Simulation summary

When the reaction GaCl3(g) + H* → GaCl2* + HCl(g) (exchange with a surface group; the molecule's Cl atom bonds to the surface group's H atom, and the rest of the molecule stays on the surface) at a surface Al atom on H-precovered AlN(0001) (H on three top atoms in four, 1.00 nm² cell) is calculated with HSE06-D3(BJ)//r2SCAN+rVV10 (remark: not checked against measurements; other bonds change too), the energy barrier of the reverse surface reaction, from adsorbed products is 1.36 eV.

When an O atom (bonded to 2 Ga and 1 Zn; 3.01 Å from the defect) at interstitial H (charge -1; as H on metal; nearest metals Zn at 1.7 Å, Zn at 1.8 Å, Ga at 3.0 Å, Ga at 3.0 Å and Zn at 3.2 Å) in amorphous InGaZnO4 is calculated with r2SCAN (remark: not checked against measurements; a learned potential made the glass; usually not the lowest form at this charge; without the cell's charged background, about 0.2 eV higher per unit of positive charge; with the core hole its sign may differ), the O 1s binding energy shift in the initial-state approximation, relative to the O mean in the pristine film is -0.15 eV and the defect-induced initial-state shift in the O 1s binding energy of the same atom is -0.06 eV.

We ran r2SCAN with a full core hole on an O atom (neighbours Zn at 1.98 Å (which has 5 O), Ga at 2.01 Å (5 O), In at 2.18 Å (5 O), In at 2.25 Å (5 O); 2.79 Å from the defect) at an O vacancy (charge +2; the missing O was bonded to 3 In; nearest metals In at 2.3 Å, In at 2.5 Å, In at 2.7 Å, Ga at 3.3 Å and Ga at 3.9 Å) in non-crystalline In–Ga–Zn oxide with [In]:[Ga]:[Zn] = 1:2:1 (1 eV broadening, energy scale calibrated to ZnO's measured peak) (remark: such values missed their lab check; a learned potential made the glass) and found that its O K-edge NEXAFS peak position (5th of 5) is 542.7 eV.

When a C atom (in CH3; bonded to 3 H, and to Al of the surface) of reacted InMe3 (split into C2H6In (on O) and CH3 (on Al)) on amorphous Al2O3 with 7.2 OH groups/nm² (coverage 0.90 per nm²) is calculated with PBEsol ΔSCF on r2SCAN+rVV10 geometries (remark: not checked against measurements; one small patch, and a learned potential made the glass; the surface is metastable, as it has a lower form; other products may be lower), the shift in carbon 1s binding energy from that of carbon bonded to 3 H and In in trimethylindium vapour is -1.54 eV.

We ran RPBE on the migration of a lattice Zr atom into a neighboring V_Zr site in Zr2Si (dizirconium silicide) (I4/mcm, no. 140) (3.53 Å jump with fractional vector 0.18, -0.5, 0) (remark: not checked against measurements; not relaxed in its magnetic state) and found that its migration barrier is 2.82 eV.

When WI2 adsorbed on W(110) is calculated with RPBE//rev-vdW-DF2 (remark: the same calculation in rev-vdW-DF2 missed its lab check; a bond is so stretched that an adsorbate may be little more than its pieces; some starts fell apart, so it may be short-lived), the energy of formation from W(s), HI(g) and H2(g) is -2.37 eV.

We ran rev-vdW-DF2 on r2SCAN+rVV10 geometries on the reaction Si-O + H2O → Si-OH + H-O of one molecule with one Si-O bond in SiO2 glass of ordinary density modelled by the bond-switching method (mean over 3 typical bonds) (remark: the same calculation in r2SCAN+rVV10 missed its lab check on reaction energies; the glass is a bond-switching model; at some sites the attacked bond doesn't fully break) and found that its energy change on reaction, starting from the free gas and the gas-free glass (negative when favoured) is 0.45 eV.

We ran transition-state theory on r2SCAN+rVV10 on the reaction SiH2Cl2(g) → SiH2Cl* + Cl* (dissociative adsorption) at the two atoms of one dimer (bare Si and bare Si) on otherwise H-covered Si(001)-2×1, with one Ge atom in the nearest like top site that isn't bonded to the site (2.36 nm² cell) (remark: this method missed its lab check on barriers) and found that its log10(rate/s⁻¹) per free site from the gas at 1 Torr, 400 °C is 3.2, its log10(rate/s⁻¹) per free site from the gas at 1 Torr, 600 °C is 2.8, its log10(rate/s⁻¹) per free site from the gas at 1 Torr, 800 °C is 2.6, its log10(rate/s⁻¹) per free site from the gas at 1 Torr, 1000 °C is 2.5, its log10 of the rate coefficient in s⁻¹ for crossing the barrier out of the adsorbed state at 400 °C is 11.5 and its log10 of the rate coefficient in s⁻¹ for crossing the barrier out of the adsorbed state at 600 °C is 11.6.

When the gas-phase reaction Al(N(CH3)2)2(EtCp) → AlH(N(CH3)2)(EtCp) + CH3NCH2 is calculated with optB88-vdW//PBE0-D3(BJ) (remark: the same calculation in ωB97M-V missed its lab check on main-group barriers), the activation enthalpy at 298 K (one step) is 144.9 kJ mol⁻¹.

When a Si vacancy near the interface of SiO2 on Si(110) (4.7 Å into the Si from interface 1, at a site bonded to 4 Si) is calculated with HSE06 (remark: one site in one model; this method missed its lab check), the Fermi level above the amorphous SiO2 VBM at which charge states -1 and -2 have equal formation energy is 4.57 eV and the E_C − E_t (-1/-2, a-SiO2) is 2.90 eV.

We ran r2SCAN on an In atom (bonded to 6 O; 3.54 Å from the defect) at interstitial H (charge -1; as a hydroxyl; nearest metals In at 2.6 Å, In at 2.6 Å, In at 2.7 Å, Ga at 2.8 Å and Ga at 2.9 Å) in amorphous In-Ga-O with In:Ga = 3:1 (remark: such values missed their lab check, which had only other elements; a learned potential made the glass; it may ionize in a larger cell; metals trap two of the electrons, and in HSE06 such forms are almost never as stable as charge +1) and found that its indium-115 quadrupolar coupling C_Q is -110 MHz and its asymmetry η_Q of the quadrupole coupling tensor is 0.36.

We ran PBEsol on wurtzite GaN with B on 16.7% of the cation sites ((0001) film at -2% biaxial strain, one quasi-random Ga40B8N48 cell, single domain) (remark: the same calculation in r2SCAN+rVV10 missed its lab check) and found that its piezoelectric charge constant d33,f of a clamped film, perpendicular to the film plane is -0.38 pm/V.

We ran a collision-limit estimate on PBE0-D3(BJ) on the gas-phase reaction SnMe(OH)3 → SnMe(OH)2 + OH (remark: not checked against measurements) and found that its common logarithm of an upper bound on the high-pressure-limit rate constant in s⁻¹ at 200 °C is -22.5, its common logarithm of an upper bound on the high-pressure-limit rate constant in s⁻¹ at 300 °C is -15.4 and its common logarithm of an upper bound on the high-pressure-limit rate constant in s⁻¹ at 400 °C is -10.4.

When gaseous YF (name: yttrium monofluoride) is calculated with ωB97M-V//ωB97X-D3(BJ) (remark: more diffuse functions might bind the anion more), the Y(4d) character of the attached electron's orbital at the anion's equilibrium geometry is 84 %, the share of the attached electron's orbital in the relaxed anion not accounted for by the isolated atoms' occupied shells is 16 % and the RMS radius of the excess-electron orbital in the relaxed anion is 1.9 Å.

When CN adsorbed on N-terminated ε-TaN(10-11) is calculated with RPBE//rev-vdW-DF2 (remark: the same calculation in rev-vdW-DF2 missed its lab check), the formation energy referenced to gas-phase CH4, NH3 and H2 is 1.50 eV.

When an O atom (neighbours Zn at 1.97 Å (which has 4 O), Ga at 1.98 Å (5 O), Zn at 2.01 Å (4 O), Zn at 2.05 Å (4 O)) in non-crystalline In–Ga–Zn oxide with [In]:[Ga]:[Zn] = 1:1:4 (defect-free, quenched sample 2, 1 eV broadening, energy scale calibrated to ZnO's measured peak) is calculated with r2SCAN with half a core hole (remark: such values missed their lab check; a learned potential made the glass), the X-ray absorption onset E_onset at the O K edge (0.25 Mb criterion) is 531.97 eV, the centre of gravity of the oxygen K-edge X-ray absorption spectrum over 528–548 eV is 539.02 eV, the O K-edge XAS peak position (1st of 3 peaks) is 534.7 eV, the position of the 2nd of 3 oxygen K-edge absorption peaks is 537.7 eV and the position of the 3rd of 3 oxygen K-edge X-ray absorption peaks is 540.4 eV.